Calculated properties

vdW-DF-cx predicts that a Cd atom occupying a Ga lattice site (Cd_Ga) (site 2 of 3) in Ga₃Al₃AsSb₅ [P3m1] (1/12 substitution) (remark: doubtful) has a net spin moment of the cell of 0.000 μB and a largest spin moment on one atom of 0.000 μB.

OFR2 predicts that a neutral Cr vacancy (site 2 of 3) in TlCr5S8 [C2/m] (28-atom cell) (remark: not the ground state) has a net spin moment of the cell of 24 μB and a largest spin moment on one atom of 2.910 μB.

BEEF-vdW predicts that a Ge atom occupying a N lattice site (Ge_N) in antiperovskite Sr₃NBi (1/7 substitution) (remark: doubtful) has a net spin moment of the cell of 0.183 μB and a largest spin moment on one atom of 0.042 μB.

rVV10 predicts that a N atom occupying a S lattice site (N_S) (site 6 of 8) in TiSn₃S₈ [P3m1] (1/24 substitution) has a net spin moment of the cell of 1 μB and a largest spin moment on one atom of 0.629 μB.